First-principles data

monoclinic Li2AlIrO4 (space group P2/m, #10) / PET-OMat-S (machine-learned potential) / arithmetic mean of the Voigt and Reuss shear moduli 66.51 GPa / E_Hill 169.4 GPa / polycrystalline Poisson's ratio ν (Hill average) 0.273 / longitudinal sound velocity vl (polycrystalline) 5.630 km/s / transverse sound velocity vt of the polycrystalline aggregate 3.145 km/s / θD^el 498.0 K
Na4H4TeSSe2 (space group Cm) / PET-OMat-S+D3(BJ) (machine-learned potential) / arithmetic mean of the Voigt and Reuss shear moduli 7.97 GPa / E_Hill 21.20 GPa / polycrystalline Poisson's ratio ν (Hill average) 0.330 / longitudinal sound velocity vl (polycrystalline) 3.232 km/s / transverse sound velocity vt of the polycrystalline aggregate 1.627 km/s / θD^el 203.5 K
cubic LiHfPtAl (space group F-43m, #216) / MACE-MPA-0 (machine-learned potential) / arithmetic mean of the Voigt and Reuss shear moduli 82.75 GPa / E_Hill 212.6 GPa / stiffness matrix element C11 228.2 GPa / stiffness matrix element C12 132.6 GPa / stiffness matrix element C44 119.5 GPa / polycrystalline Poisson's ratio ν (Hill average) 0.285
rhombohedral CdGa4Sb4S (space group R3m, #160) / PET-OMAD-S (machine-learned potential) / arithmetic mean of the Voigt and Reuss shear moduli 24.34 GPa / E_Hill 62.68 GPa / stiffness matrix element C11 87.56 GPa / stiffness matrix element C12 32.09 GPa / stiffness matrix element C13 27.17 GPa / stiffness matrix element C33 94.26 GPa